{"formula": "Ba₃YPtRuO₉", "sg": "C2/m, No. 12", "xc": "DFT-r2SCAN", "net magnetic moment [μB/atom]": 0.00}
{"formula": "Fe5B6", "sg": "Cmmm", "xc": "DFT-r2SCAN", "net magnetic moment [μB/atom]": 0.83}
{"formula": "MgMo₂O₂(PO₄)₂", "sg": "P-1, No. 2", "xc": "r2SCAN+U", "net magnetic moment [μB/atom]": 0.00}
{"formula": "KNa₂RuCl₆", "sg": "R3, No. 146", "xc": "r2SCAN+rVV10", "net magnetic moment [μB/atom]": 0.00}
{"formula": "PuTiO₃Cl", "sg": "C2/m, No. 12", "xc": "DFT-r2SCAN", "net magnetic moment [μB/atom]": 0.83}
{"formula": "LiSr₃Os₂O₉", "sg": "P-3m1, No. 164", "xc": "DFT-r2SCAN", "net magnetic moment [μB/atom]": 0.00}
{"formula": "NbV₂Ga", "sg": "P4/mmm, No. 123", "xc": "DFT-r2SCAN", "net magnetic moment [μB/atom]": 0.00}
{"formula": "Ca₆CrN₅", "sg": "P6₃/mcm, No. 193", "xc": "DFT-r2SCAN", "net magnetic moment [μB/atom]": 0.00}
{"formula": "GaCrO3", "sg": "C2/c", "xc": "r2SCAN+U", "net magnetic moment [μB/atom]": 0.00}
{"formula": "CeNiB₄", "sg": "I4/mmm, No. 139", "xc": "DFT-r2SCAN", "net magnetic moment [μB/atom]": 0.00}
{"formula": "YMn2Si2", "sg": "I4/mmm", "xc": "DFT-r2SCAN", "net magnetic moment [μB/atom]": 0.00}
{"formula": "Ba₃Gd₄O₉", "sg": "R32, No. 155", "xc": "DFT-r2SCAN", "net magnetic moment [μB/atom]": 0.00}